Simulation summary

According to optB88-vdW//rev-vdW-DF2, MoO2Cl_ads → MoO2_ads + Cl_ads on silicon-terminated tetragonal MoSi2(112) (remark: the same calculation in rev-vdW-DF2 missed its lab check; the surface itself rearranges) has an activation energy (Ea) relative to the adsorbed reactant state of 0.36 eV.
At the PBE0-D3(BJ)//ωB97X-D3(BJ) level, the gas-phase dissociative electron attachment e⁻ + TiCpCl → TiCl + Cp⁻ (remark: not checked against measurements) shows a thermochemical onset at 0 K of 2.79 eV.
According to r²SCAN+rVV10, the band of the bend of OH bonded to two Al and Hf (the higher in wavenumber of 2 such; 2 modes per cell) at the reacting site after the step O-HfCl3* + H2O → O-HfCl2(OH)* + HCl (earlier: HfCl4 binds at O-H and loses Cl as HCl) on hydroxylated α-Al2O3(0001), with 15.3 bridging OH per nm² (1.4 nm² cell) (remark: not checked against measurements; the product may have lower forms) has an IR intensity per cell from the dynamic dipole normal to the surface of 85 km/mol.
At the rev-vdW-DF2//r²SCAN+rVV10 level, the reaction O(surface) + 2 HF(g) → 2 F(surface) + H2O(g) on rearranged form of bare β-Ga2O3(010), after replacing 2.9 O per nm² by 2 F each (1.37 nm² cell) (remark: not checked against measurements; a rebuilt layer, which a real surface needn't reach) shows a mean ΔE_rxn from zero up to this coverage of -1.87 eV and a ΔEr averaged over the coverage interval starting at 0.7 nm⁻² and ending at this coverage of -1.82 eV.
At the r²SCAN+rVV10 level, a free-standing (101) film of 8 cation layers cut from polar orthorhombic (Pca21) Hf0.5Zr0.5O2 (polar axis c, Hf and Zr in alternate planes, at -1.5% biaxial strain, with 1 × (OH⁻ added on the positive face and H⁺ added on the negative face) per 36 Å² cell) (remark: not checked against measurements) shows an in-plane stress along the 4.96 Å cell edge in the bulk crystal at the same strain (tensile positive) of -6.52 GPa, an in-plane normal stress of the equally strained bulk transverse to the 4.96 Å lattice vector (positive in tension) of -5.91 GPa, a magnitude of the in-plane shear stress along the 4.96 Å cell edge in the bulk crystal at the same strain of 0.06 GPa, a surface stress f along the 4.96 Å cell axis (f > 0 for tension) of 1.24 N/m, a surface stress component perpendicular to the 4.96 Å axis (positive in tension) of 5.63 N/m and a magnitude of the surface shear stress along the 4.96 Å cell edge of 1.45 N/m.
At the r²SCAN+rVV10 level, an inhibitor layer of bis(dimethylamino)dimethylsilane (bound by SiMe2(NMe2)2 + H* → SiC4H12N* + C2H7N) on amorphous SiO2 film surface with an areal OH density of 4.1/nm² (1.45 nm² cell, 0.7 molecules per nm²) (remark: one patch of a glass that a learned potential made; the slab has a lower form) shows an energy of the highest occupied electronic state of the slab with respect to the vacuum level of -6.46 eV and a conduction band minimum of the slab relative to vacuum of -1.51 eV.
According to hybrid DFT (HSE06), the hydrogen-phosphorus pair (H_i–P_C) in 4H-silicon carbide (4H polytype, charge +1, spin 1/2, on the hexagonal site of C, about Cs symmetry, nucleus: Si with 3 C at 1.85 to 1.86 Å, 1 H at 1.95 Å and 1 P at 2.16 Å, 1.95 Å from the atom with the most spin) (remark: this charge is never the stable one) has a Voronoi spin population of the atom of 0.048 electrons, a Ns↑ − Ns↓ in the atom's PAW sphere of 0.007 electrons, a spin-up minus spin-down p occupation in the atom's PAW sphere of 0.008 electrons and a d-projected spin magnetization within the atom's PAW sphere of 0.013 electrons.
According to PBEsol ΔSCF on r²SCAN+rVV10 geometries, a C atom (bonded to 2 H, C and Al) of intact adsorbed AlEt3 on adsorbate-free Ru(0001) (coverage 0.99 per nm²) (remark: not checked against measurements; partly dissociated, with a bond stretched by over 18%) has a core-level C 1s binding-energy shift (relative to C bonded to 2 H, C and Al in gaseous AlEt3, after adding the adsorbate-free surface's work function) of -0.76 eV.
At the harmonic transition-state theory on optB88-vdW//rev-vdW-DF2 level, the reaction Ru(acac)2(CO)2* + H* → Ru(acac)(CO)2* + Hacac* on Al-terminated RuAl(100) (Hacac: acetylacetone (enol), acac: acetylacetonate) (remark: the same calculation in rev-vdW-DF2 missed its lab check on barriers; the barrier may be too low, as DFT didn't follow the whole path; the barrier may be far too high, as the path may not begin at the reactant's lowest pose; only an estimate, as no saddle converged) shows a log10 of the forward rate coefficient in s⁻¹ per surface site at 200 °C, for unit coverages of the reactants of 2.3, a log10 of the forward rate coefficient in s⁻¹ per surface site at 300 °C, for unit coverages of the reactants of 4.7, a log10 of the forward rate coefficient in s⁻¹ per surface site at 400 °C, for unit coverages of the reactants of 6.4 and a lg(k_rev/s⁻¹) at 300 °C, site-normalised, unit coverages of -11.9.
According to RPBE//rev-vdW-DF2, the reaction of adsorbed cyclo[CCCH2CHCHCCHCH] with adsorbed O to adsorbed cyclo[CCCHCHCCHCHCH] and OH on Rh(111) has a reaction barrier referenced to the separately adsorbed reactants of 1.22 eV.
According to DFT (r2SCAN), an interstitial hydrogen atom (H_i) in 2H-tungsten disulphide (space group P63/mmc, hexagonal) (2H polytype, at the measured lattice, charge -1, Cs symmetry, local vibrational mode: the 4th highest of 4, mostly of atoms other than the defect's H, in a phonon gap) (remark: its lab check passed, but had no case like this) has a Δω_harm (H→D at the defect) of -3.1 cm⁻¹, a H/D wavenumber ratio in the harmonic approximation on deuteration of the defect of 1.013 and a harmonic isotope shift for ³²S → ³⁴S at an S atom 1.48 Å from the defect's H of -5.3 cm⁻¹.
According to LAK on r²SCAN geometries, an O atom (bonded to 2 In and 1 Ga; 2.97 Å from the defect) at an O vacancy holding one H (charge +1; as H on metal; the missing O was bonded to 2 In and 1 Ga; nearest metals In at 2.0 Å, In at 2.4 Å, Ga at 2.4 Å, Ga at 3.2 Å and Zn at 3.5 Å) in In-Ga-Zn oxide (amorphous, 3:1:2 metal atomic ratio) (remark: such values missed their lab check; a learned potential made the glass) has a NQCC C_Q for ¹⁷O of 5.85 MHz.